Cu₂SiO₃ [#38] was studied in r2SCAN, where its formation energy equals -1.62 eV/atom. Ta₂₉AsN₅₀ [#38] was studied in r2SCAN, where its formation energy equals -1.20 eV/atom.